gamma-NaFeO2 by r2SCAN+U shifted to the HSE06 gap → ordinary-ray index of refraction at a wavelength of 589 nm 1.88, real part of the refractive index for E ∥ c at 589 nm 1.86
GdYH2I4 in #187 by r2SCAN+rVV10 → 11 component of the elastic stiffness tensor in Voigt notation 84.8 GPa, 12 component of the elastic stiffness tensor in Voigt notation 21.3 GPa, 13 component of the elastic stiffness tensor in Voigt notation 7.1 GPa, 33 component of the elastic stiffness tensor in Voigt notation 31.2 GPa, 44 component of the elastic stiffness tensor in Voigt notation 7.0 GPa
Zn3InGa3 in P63/mmc by r2SCAN meta-GGA → density of electronic states at εF 0.35 per eV per atom
Ti4AuGeN2 in P-6m2 by r2SCAN meta-GGA (remark: metallic, and in good metals electrons carry most of the heat) → K/μ 2.12, P-wave velocity VP 6.25 km s⁻¹, shear wave velocity 3.37 km s⁻¹, average speed of sound 3.76 km s⁻¹, Debye temperature (ΘD) 475 K, minimum lattice thermal conductivity 1.3 W/mK
MnNi14Al in #123 by r2SCAN meta-GGA → resistivity–mean free path product along the worst axis 10.0 ×10⁻¹⁶ Ω m², transport spin polarization 68 %
Ta2Cr3Cu in P63/mmc by r2SCAN meta-GGA → magnitude of the Cr quadrupole coupling constant 7.18 MHz, highest-frequency Cr NQR line 3.73 MHz, EFG Vzz (Cu) 0.46 ×10²¹ V/m², EFG asymmetry parameter η at the Cu site 0.04, magnitude of the Cu quadrupole coupling constant 2.43 MHz, highest-frequency Cu NQR line 1.22 MHz
Ca2NiSi2 in #12 by r2SCAN meta-GGA → CIELAB lightness L* 74, CIELAB red-green coordinate a* -5, yellowness (b*) 6, CIELAB chroma 8
Tl4Sc3PaTe8 in #166 by r2SCAN+rVV10 → calculated energy gap including spin-orbit interaction 0.00 eV